First-principles data

Q: What does DFT-r2SCAN give for Mn2Pd9Bi (P4/mmm)?
A: The bulk modulus K is 155 GPa.

Q: What does r2SCAN+rVV10 give for C20H8F12N2O8Ru2 (P-1)?
A: The bulk modulus K is 14 GPa.